Compound	Space group	Case	Theory	Result
Fr2MgF4	I4/mmm	-	PET-MAD-S 1.6 (machine-learned potential)	B0 13 GPa
Sr2PtNiO6	R-3	lanthanum substitutional on strontium (La(Sr)), 1 in 6	HSE06	mean density of states in a window of roughly ±0.4 eV centred on EF 0.222 states/eV per atom; spin polarization ratio near the Fermi energy 91.02 %; net spin magnetization integrated over the cell 1 μB; maximum spin magnetic moment on a single atom 1.343 μB